First-principles data

At the r2SCAN+rVV10 level, CaHPO3·H2O (P21/c) shows a formation energy from the elements of -2.03 eV per atom. At the r²SCAN level, Li3Ag3ZnF8 (R-3m) shows a formation energy from the elements of -2.22 eV per atom. At the r²SCAN level, Zn11Ca3 (Immm) shows a formation energy from the elements of -0.27 eV per atom. According to r2SCAN+rVV10, BiLa4TeS2 (Imma) has a formation energy from the elements of -1.99 eV per atom.